a freestanding (101)-oriented HfO2 thin film 8 cation layers thick, cut from the ferroelectric orthorhombic Pca2_1 phase (polar axis: c, cell: 1x2 (73 Å²), adsorbates: OH⁻ (positive face) and H⁺ (negative face), pairs per cell: 1) was studied in r2SCAN+rVV10 (remark: not checked against measurements; the bare film is only metastable; sensitive to the arrangement of H), where its change in ionization potential relative to the bare film (from the bulk VBM, averaged over both surfaces) equals -0.14 eV.
Within one-shot HSE06 on r2SCAN+rVV10 orbitals and geometries, a freestanding (011)-oriented Hf0.5Zr0.5O2 thin film 8 cation layers thick, cut from the ferroelectric orthorhombic Pca2_1 phase (polar c axis, layer-by-layer Hf/Zr ordering, coverage of 3 H2O on each face with 1 H⁺ relocated from the positive to the negative face, both per 37 Å²) (remark: not checked against measurements; the bare film is only metastable; some molecules are loosely bound and turn easily; sensitive to the arrangement of H) is found to have a change in ionization potential relative to the bare film (from the bulk VBM, averaged over both surfaces) of 0.12 eV.